RPBE//rev-vdW-DF2 run on reaction Ru(dmbd)(CO)3* + O* → Ru(CO)3* + CH3C(CH2)C(CH2)(CH3)O* on Ru(0001), dmbd: 2,3-dimethylbutadiene (remark: this method puts whole depositions too far uphill; a ligand is bound by another atom than usual) finished: reaction energy (each species adsorbed separately) = 0.66 eV
r²SCAN+rVV10 run on bare Mo(110), reaction HfCl4 → HfCl4* (between the inhibitors) at a full inhibitor layer of trimethoxy(propyl)silane (bound by Si(nPr)(OMe)3 → SiC5H13O2* + CH2O* + ½ H2; 2.0 per nm²), less one molecule per cell,, 1.54 nm² cell (remark: not checked against measurements) finished: reaction energy (from the separated reactants to the adsorbed products) = -3.06 eV
r²SCAN on r²SCAN+rVV10 geometries run on normal-density amorphous SiO2 generated by bond switching, reaction Si-O + NH3 → Si-NH2 + H-O of one molecule with one Si-O bond, at one 1.63 Å bond picked for a low transition state, with the attacked Si bonded to 4 O, and the leaving O to 2 Si at an angle of 131° to the bond (remark: the same calculation in r2SCAN+rVV10 missed its lab check on reaction energies; the glass is a bond-switching model) finished: reaction energy (from the free gas and the empty glass, negative if favourable) = 0.11 eV
RPBE//r²SCAN+rVV10 run on adsorbate-free Ir(111), reaction C5H5* → C5H4* + H* (ligand's decomposition on a metal; following CpH → C5H5* + H), 1.02 nm² cell (remark: not checked against measurements) finished: reaction energy = 0.86 eV, reaction energy (to the product, at the best site found) = 0.88 eV
r²SCAN+rVV10 run on bare tungsten(110), reaction ZrCl4 → ZrCl3* + Cl* at a full inhibitor layer of aniline (bound by aniline → C6H6N* + ½ H2; 2.0 per nm²), 1.48 nm² cell (remark: not checked against measurements; other bonds change too; the reference layer relaxed to a lower form) finished: reaction energy (from the separated reactants to the adsorbed products) = -2.33 eV
optB88-vdW//rev-vdW-DF2 run on formation of C* and OH* from CH* and O* on the Rh(111) facet (remark: not checked against measurements) finished: reaction energy (each species adsorbed separately) = 0.61 eV
HSE06-D3(BJ)//r²SCAN+rVV10 run on Si(001)-(2×1) with no spectator adsorbates around the reaction site, reaction CH2CH(CH3)2* → H* + CH2C(CH3)2(g) (β-hydride elimination; the group's β H atom goes to a surface Si atom that is two bonds from its site) at the two atoms of one dimer (Si-CH2CH(CH3)2 and Si-H), 2.36 nm² cell (remark: not checked against measurements; a state with two lone dangling bonds may have a lower, spin-polarized form) finished: reaction energy (to the separated products) = 1.91 eV, reaction energy (to the adsorbed products, before desorption) = 0.95 eV, desorption energy of the gaseous product = 0.96 eV
rev-vdW-DF2 run on the reaction CCCH2O* → CH2CC* + O* on Cu(111) (remark: not checked against measurements) finished: reaction energy (each species adsorbed separately) = 0.21 eV